DFT results

* alpha-quartz SiO2 [P3221], Mg on Si's site next to a vacancy of O, charge +1, spin 1/2, about C1 symmetry, nucleus: O with 1 Si at 1.67 Å and 1 Mg at 1.96 Å, with the most spin: DFT-HSE06 (remark: HSE06, which gave the structure, may spread the hole too far) principal component of A(¹⁷O) with the smallest absolute value 80.1 MHz, ¹⁷O principal hyperfine coupling constant (middle by magnitude) 81.3 MHz, oxygen-17 hyperfine interaction tensor eigenvalue farthest from zero -296 MHz, core-polarization contribution to the ¹⁷O isotropic hyperfine coupling constant 105 MHz
* monoclinic HfO2, complex formed by a magnesium-for-hafnium substitution and interstitial hydrogen (Mg_Hf–H_i), charge 0, spin 1/2, about C1 symmetry, nucleus: O with 1 Mg at 2.13 Å and 3 Hf at 2.14 to 2.22 Å, 2.6 Å from the atom with the most spin: DFT-HSE06 (remark: this charge is never the stable one) principal component of A(¹⁷O) with the smallest absolute value 0.10 MHz, ¹⁷O principal hyperfine coupling constant (middle by magnitude) 0.33 MHz, oxygen-17 hyperfine interaction tensor eigenvalue farthest from zero -14.8 MHz, core-polarization contribution to the ¹⁷O isotropic hyperfine coupling constant 3.99 MHz